DFT results

Crystal	Space group	Case	Theory	Remark	¹⁷O principal hyperfine coupling constant (smallest in magnitude) [MHz]	¹⁷O principal hyperfine coupling constant (middle by magnitude) [MHz]	¹⁷O principal hyperfine coupling constant (largest in magnitude) [MHz]	Core-polarization contribution to the ¹⁷O isotropic hyperfine coupling constant [MHz]
monoclinic ZrO2	P21/c	Nb on Zr's site next to Y on Zr's site, charge +1, spin 1/2, about C1 symmetry, nucleus: O with 3 Zr at 2.07 to 2.19 Å, 2.68 Å from the atom with the most spin	HSE	-	0.44	0.60	-31.6	9.04
HfO2	Pca21	C on O's site next to Ti on Hf's site, charge +1, spin 1/2, on the O site with 3 Hf at a mean 2.10 Å, about C1 symmetry, nucleus: O with 2 Hf at 2.03 to 2.08 Å and 1 Ti at 2.17 Å, 2.78 Å from the atom with the most spin	HSE	this charge is never the stable one; the electron may be partly the host's own	-4.01	-4.11	-14.2	2.33